Compound & Case & Method & Remark & Result \\
\hline
pristine TiN (100) facet & Si atom (in C4H12NSi; bonded to 2 H and N, and to N of the surface) of the adsorbed product of the step SiH2(NHtBu)2 → SiH2(NHtBu)* + NHtBu*, coverage 0.86 per nm² & r2SCAN ΔSCF on r2SCAN+rVV10 geometries & not checked against measurements; the program warned about the relaxation's electronic state; the product may have lower forms & initial-state part of the Si 2p3/2 shift (relative to Si bonded to 2 H and 2 N in gaseous SiH2(NHtBu)2, after adding the adsorbate-free surface's work function) 1.01 eV \\
bare 2×2 adatom–rest-atom reconstructed (111) face of Si & surface Si atom (bonded to 3 Si, and to Cl of the adsorbate; 1.2 Å below the adsorbate-free surface's top heavy atom) beside reacted MoO2Cl2 (split into ClMoO2 (on Si) and Cl (on Si)), coverage 0.65 per nm² & r2SCAN ΔSCF on r2SCAN+rVV10 geometries & its lab check passed, but had no case like this; the real surface's full reconstruction is left out; other products may be lower & Si 2p3/2 core-level shift excluding final-state screening, relative to the same line of the substrate 0.61 eV \\